DFT results

crystal & functional & largest site-resolved magnetic moment [μB] & μ0M [T] & absolute spin polarisation at the Fermi level [%] & FM stabilisation energy against the most favourable competing order [meV per magnetic atom] & experiment \\
\hline
marcasite CoS₂ & r2SCAN & 1.06 & 0.27 & 100 & 41 & CoS2 (pyrite type, Pa-3): ordered moment 0.9 μB (for Co, neutron diffraction and NMR); CoS2 (pyrite, Pa-3): saturation moment per atom 0.3 μB \\